DFT results

Calculations on Ho2Pt (space group No. 62) with r²SCAN yield a rigidity modulus of 25.9 GPa, a modulus of elasticity in tension of 70.0 GPa, a Poisson's ratio ν of 0.35, a mass density of 12 g/cm³, a bulk modulus of 78.0 GPa and a universal anisotropy index A^U of 0.41.
Calculations on Sc3Pt4In (space group No. 166) with r²SCAN yield a rigidity modulus of 34.1 GPa, a modulus of elasticity in tension of 95.0 GPa, a Poisson's ratio ν of 0.39, a mass density of 12.1 g/cm³, a bulk modulus of 146 GPa and a universal anisotropy index A^U of 1.5.
Calculations on Sc2Pt2Ag (space group No. 127) with r²SCAN yield a rigidity modulus of 38.4 GPa, a modulus of elasticity in tension of 105 GPa, a Poisson's ratio ν of 0.36, a mass density of 10.5 g/cm³, a bulk modulus of 125 GPa and a universal anisotropy index A^U of 0.52.
With r²SCAN, we obtain for Sr2Pd3Cu (space group No. 166) a rigidity modulus of 33.1 GPa, a modulus of elasticity in tension of 87.7 GPa, a Poisson's ratio ν of 0.33, a mass density of 7.82 g/cm³, a bulk modulus of 83.7 GPa and a universal anisotropy index A^U of 0.30.
With r²SCAN, we obtain for HfTi3C2Sb2 (space group No. 156) a rigidity modulus of 53.5 GPa, a modulus of elasticity in tension of 143 GPa, a Poisson's ratio ν of 0.34, a mass density of 7.88 g/cm³, a bulk modulus of 147 GPa and a universal anisotropy index A^U of 2.9.
Calculations on La3BiSe2 (space group No. 164) with r2SCAN+rVV10 yield a rigidity modulus of 35.0 GPa, a modulus of elasticity in tension of 89.4 GPa, a Poisson's ratio ν of 0.28, a mass density of 7.06 g/cm³, a bulk modulus of 66.9 GPa and a universal anisotropy index A^U of 2.3.
Calculations on SrCu2Si (space group No. 166) with r²SCAN yield a rigidity modulus of 37.4 GPa, a modulus of elasticity in tension of 95.2 GPa, a Poisson's ratio ν of 0.27, a mass density of 5.16 g/cm³, a bulk modulus of 66.9 GPa and a universal anisotropy index A^U of 2.5.
With r²SCAN, we obtain for Ca5Mg4In (space group No. 123) a rigidity modulus of 17.6 GPa, a modulus of elasticity in tension of 43.9 GPa, a Poisson's ratio ν of 0.24, a mass density of 2.24 g/cm³, a bulk modulus of 28.6 GPa and a universal anisotropy index A^U of 3.0.
With r2SCAN+rVV10, we obtain for C6H18I4N2Pb (space group No. 14) a rigidity modulus of 7.1 GPa, a modulus of elasticity in tension of 18.3 GPa, a Poisson's ratio ν of 0.29, a mass density of 3.30 g/cm³, a bulk modulus of 14.3 GPa and a universal anisotropy index A^U of 0.71.
With r²SCAN, we obtain for Cu2MnInSe4 (space group I-42m) a rigidity modulus of 16.4 GPa, a modulus of elasticity in tension of 45.2 GPa, a Poisson's ratio ν of 0.38, a mass density of 5.44 g/cm³, a bulk modulus of 60.9 GPa and a universal anisotropy index A^U of 1.1.
With r²SCAN, we obtain for Ti(PO4)F (space group No. 15) a rigidity modulus of 55.4 GPa, a modulus of elasticity in tension of 133 GPa, a Poisson's ratio ν of 0.20, a mass density of 3.21 g/cm³, a bulk modulus of 52.2 GPa and a universal anisotropy index A^U of 3.3.
Calculations on ZnInGaTe2Se2 (space group No. 1) with r2SCAN+rVV10 yield a rigidity modulus of 20.5 GPa, a modulus of elasticity in tension of 51.8 GPa, a Poisson's ratio ν of 0.27, a mass density of 5.48 g/cm³, a bulk modulus of 36.4 GPa and a universal anisotropy index A^U of 1.1.
Calculations on La4Zr3O12 (space group P-1) with r²SCAN yield a rigidity modulus of 66.3 GPa, a modulus of elasticity in tension of 174 GPa, a Poisson's ratio ν of 0.31, a mass density of 5.96 g/cm³, a bulk modulus of 153 GPa and a universal anisotropy index A^U of 0.23.
Calculations on WPd6Pt2 (space group C2/m) with r²SCAN yield a rigidity modulus of 82.0 GPa, a modulus of elasticity in tension of 219 GPa, a Poisson's ratio ν of 0.34, a mass density of 15 g/cm³, a bulk modulus of 222 GPa and a universal anisotropy index A^U of 0.65.
With r²SCAN, we obtain for ZrPt6Ga (space group P4/mmm) a rigidity modulus of 83.1 GPa, a modulus of elasticity in tension of 223 GPa, a Poisson's ratio ν of 0.34, a mass density of 17.7 g/cm³, a bulk modulus of 237 GPa and a universal anisotropy index A^U of 0.33.
Calculations on LaZn3Ga (space group I4mm) with r²SCAN yield a rigidity modulus of 49.0 GPa, a modulus of elasticity in tension of 122 GPa, a Poisson's ratio ν of 0.24, a mass density of 6.93 g/cm³, a bulk modulus of 78.5 GPa and a universal anisotropy index A^U of 0.37.